monoclinic HfO2 (P21/c), Si on Hf's site, net spin 1 μB at charge +1 and 0 μB at charge 0 | HISS (remark: such barriers missed their lab check, and real ones can be far lower) | classical capture barrier from the configuration-coordinate curves (electron capture at charge +1): 1.70 eV